DFT results

- ordered WSe1.25Te0.75 in P3m1, #156, substitutional I impurity at the Te site (I_Te) (site 2 of 3), 1/9 substitution: LDA (remark: doubtful: it includes the strain energy of another functional's geometry) ΔE_sub 0.53 eV